Calculated properties

Formula & Space group & System & Theory & Result \\
\hline
orthorhombic WO3 (110) surface & No. 60 & top layer WO, then 2 O & r2SCAN & outer atoms move out from slab middle (W) -1.14 Å; outer atoms move out from slab middle (O) 0.49 Å \\
barium platinum sulfide BaPt2S3 & No. 92 & (101) face, top layer a half layer of Pt, then Ba & r2SCAN & outer atoms move out from slab middle (Pt) -0.23 Å \\
Ba4Mg(CN2)4F2 & P21/c & (100) surface, ending in N over C & r2SCAN & outer atoms move out from slab middle (N) -0.79 Å \\
low-temperature Ag7PS6 argyrodite (100) surface & - & top layer AgS (out of Ag2S), then Ag (out of Ag2S), Ag, Ag, 4 S, Ag, S, Ag, Ag, 2 P, Ag, Ag, S, Ag, 4 S, Ag, Ag, Ag2S and Ag2S & r2SCAN & outer atoms move out from slab middle (Ag) -0.57 Å; outer atoms move out from slab middle (S) 0.12 Å \\
Ba3Bi2O7 & I4/mmm & (110) surface, ending in half a plane of O over Ba3Bi2O3 & r2SCAN & outer atoms move out from slab middle (O) -0.64 Å \\
RbIn3S5 & P2/m & (100) surface, ending in half a plane of S over S and InS & r2SCAN+rVV10 & outer atoms move out from slab middle (S) 0.01 Å \\
Cu4FeGe2S7 (100) surface & No. 5 & top layer CuS, then CuS and GeS & r2SCAN & outer atoms move out from slab middle (Cu) -0.89 Å; outer atoms move out from slab middle (S) 0.12 Å \\
Sr-Sn compound SrSn3 & No. 166 & (0001) face, top layer Sr, then 3 Sn & r2SCAN & outer atoms move out from slab middle (Sr) -0.53 Å \\